First-principles data

With PBEsol, we obtain for chalcopyrite NaPN2 (I-42d) (-1.6% biaxial strain in the (001) plane) a lowest ω_opt(Γ) (< 0 if imaginary) of 154.8 cm-1, a mean high-frequency relative permittivity of 4.021, a n_∞ (orientational average) of 2.005 and a n_e − n_o of 0.010.